Simulation summary

DFT (r2SCAN) run on Mo₄Bi₂BaO₁₆ in C2/c finished: high-frequency relative permittivity = 4.47, ionic dielectric constant = 21.1, refr. index = 2.11, birefringence Δn = 0.142, below-gap reflectance = 0.128, electronic polarizability volume = 42.8 Å³ per formula unit
DFT (r2SCAN) run on Ta₂La₃N₅S₂ in I4/mmm (remark: has imaginary modes) finished: high-frequency relative permittivity = 10.3, refr. index = 3.22, birefringence Δn = 0.458, below-gap reflectance = 0.276, electronic polarizability volume = 35.2 Å³ per formula unit, highest infrared-active longitudinal optical mode frequency = 979 cm^-1
hybrid DFT (HSE06) run on V₂PdNiO₈ in P-3m1 finished: high-frequency relative permittivity = 5.59, refr. index = 2.36, birefringence Δn = 0.253, below-gap reflectance = 0.164, electronic polarizability volume = 21.4 Å³ per formula unit
hybrid DFT (HSE06) run on Cu₃Ag₄BaF₁₂ in Im-3 finished: high-frequency relative permittivity = 2.63, refr. index = 1.62, birefringence Δn = 0.000, below-gap reflectance = 0.056, electronic polarizability volume = 25.1 Å³ per formula unit